First-principles data

Crystal; Space group; System; Method; Remark; Result
Al-Sc compound Al3Sc; Pm-3m, No. 221; Zr_Sc defect; PBEsol; not checked against measurements; "formation energy relative to that of Zr's most stable site (extreme Al-rich limit, where a native defect costs no energy) 0.00 eV; formation energy relative to that of Zr's most stable site (extreme Sc-rich limit, where a native defect costs no energy) 0.00 eV; formation energy relative to that of Zr's most stable site (chemical potentials midway between their two extremes) 0.00 eV"
Ru-Al compound RuAl; Pm-3m, No. 221; Zr_Ru defect; RPBE; "not checked against measurements; may not be converged with the cell's size"; "formation energy relative to that of Zr's most stable site (extreme Ru-rich limit, where a native defect costs no energy) 2.40 eV; formation energy relative to that of Zr's most stable site (extreme Al-rich limit, where a native defect costs no energy) 0.32 eV; formation energy relative to that of Zr's most stable site (chemical potentials midway between their two extremes) 1.36 eV"